With RPBE, we obtain for interstitial O at the Σ5 (210)[001] symmetric tilt grain boundary in rock-salt TiN (area per solute atom of 0.80 nm²) (remark: not checked against measurements) a ΔE_seg for the preferred segregation site, vs an interstitial site in bulk TiN (<0 = bound) of -5.00 eV.